DFT results

compound, space group, functional, elastic shear modulus [GPa], Young's modulus [GPa]
CsTa6S8, P-6, PBEsol, 68, 172
BiAsO3, "P2_1/c, monoclinic", r2SCAN+D4, 26, 63
LiBaAgSiTe4, "I-4, tetragonal", r2SCAN, 13, 35
Sc4AsS3, "I4/mmm, tetragonal", r2SCAN, 61, 153